First-principles data

| Compound | Symmetry | Functional | Remark | Result |
|---|---|---|---|---|
| ScSe3Tl3 | P2_1/m, monoclinic | r2SCAN+rVV10 | - | Sc–Se nearest-neighbor distance 2.70 angstrom; Tl–Se nearest-neighbor distance 2.98 angstrom |
| GeNiRh | Pnma, orthorhombic | r2SCAN | - | DOS at EF 0.67 per eV per atom |
| Cu4Zn4Zr3 | Immm, orthorhombic | r2SCAN | - | Zr 4d orbital occupancy per atom 3.5; DOS-weighted average of E − EF over occupied Zr 4d states -2.07 eV; Cu 3d orbital occupancy per atom 9.7; DOS-weighted average of E − EF over occupied Cu 3d states -3.31 eV; Zn 3d orbital occupancy per atom 9.9; DOS-weighted average of E − EF over occupied Zn 3d states -7.46 eV |
| CoCrTe4 | P2/m, monoclinic | r2SCAN+rVV10 | - | elastic stiffness constant C44 25.7 GPa; elastic stiffness constant C55 13.3 GPa; elastic stiffness constant C66 14.5 GPa; elastic stiffness constant C15 0.0 GPa; elastic stiffness constant C25 7.4 GPa; elastic stiffness constant C35 -9.3 GPa |
| B2HoNi2 | C2/c, monoclinic | r2SCAN | metallic, and in good metals electrons carry most of the heat | bulk modulus divided by modulus of rigidity 2.37; speed of longitudinal sound waves 5.69 km s⁻¹; transverse speed of sound 2.95 km s⁻¹; average speed of sound 3.31 km s⁻¹; θD 432 K; minimum lattice thermal conductivity 1.2 W m-1 K-1 |
| C15 ErPt2 | - | r2SCAN | - | 400–700 nm absorption cross section per volume of a sphere in water in the small-particle limit 9.7 μm²/μm³; 700–1350 nm absorption cross section per volume of a sphere in water in the small-particle limit 5.7 μm²/μm³ |
| AlHf2N MAX phase | P6_3/mmc, hexagonal | r2SCAN | - | mean net atomic charge of Hf from Bader analysis 1.43 e; mean net atomic charge of Al from Bader analysis -0.88 e; mean net atomic charge of N from Bader analysis -1.97 e |
| Tl2ZnI4 | P21 | r2SCAN+rVV10 | - | effective mass of electrons 0.76 m_0 |
| Mn6Si6Y | P6/mmm, hexagonal | r2SCAN | - | bulk elastic modulus 156 GPa |
| TlLa7Cl12 | R-3 | r2SCAN+rVV10 | - | ΔEf -2.29 eV atom⁻¹ |
| KNa2RhBr6 | R3 | r2SCAN+rVV10 | - | energy above hull (E_hull) 73 meV atom⁻¹; E_coh per atom 3.06 eV atom⁻¹; volumetric mass density 3.81 g/cm³ |
| MgMnO6V2 | Cm, monoclinic | r2SCAN+U | - | density of states effective mass for electrons 18 m_0; effective density of states in the conduction band at 300 K 1.9e+21 per cm³; E(next same-spin CB) − E(lowest CB) 0.05 eV; valence-band hole effective mass 18 m_0; density-of-states mass md* for holes 12 m_0; valence-band effective DOS at 300 K 1e+21 per cm³ |
| Bi3Ga3La10 | P-62m, hexagonal | r2SCAN | - | shortest La–La distance 3.07 angstrom; La–Ga nearest-neighbor distance 3.21 angstrom; La–Bi nearest-neighbor distance 3.24 angstrom |
| UHg2 | P6/mmm | r2SCAN | - | average QTAIM atomic volume of U 23.1 Å3; average QTAIM atomic volume of Hg 24.2 Å3 |
| WSe6ICl6 | P-1 | r2SCAN+U+rVV10 | - | energy above hull (E_hull) 0.0 meV atom⁻¹; volumetric mass density 4.26 g/cm³ |
| Ca4Bi2N | I4/mmm | r2SCAN+rVV10 | - | Ca 3d partial density of states at the Fermi level per eV per Ca atom 0.16; Bi 6s partial density of states at the Fermi level per eV per Bi atom 0.004; Bi 6p partial density of states at the Fermi level per eV per Bi atom 0.85; N 2p partial density of states at the Fermi level per eV per N atom 0.44 |